{"compound": "bare TiN(100) vs. amorphous SiO2 (4.1 OH nm⁻²)", "system": "initial uptake of HfCl4 after the inhibitor ethanol (100 Pa; a full layer wherever it stays), precursor at 10 Pa", "method": "transition-state theory on optB88-vdW//r²SCAN+rVV10 (no better than guessing on published processes)", "remark": "r2SCAN+rVV10 missed its lab check on sticking probabilities; first steps on ideal surfaces, not a film's selectivity; one patch of a glass that a learned potential made; the limits are for a further step that takes 1 s or no time; the slab has a lower form; this approach missed its lab check on selectivity; uptake on TiN(100) is rough", "lower bound on log₁₀(r_TiN(100)/r_SiO2) at 350 °C": -13.3, "upper limit of log10 of the uptake rate on TiN(100) over that on SiO2 at 350 °C": -12.3}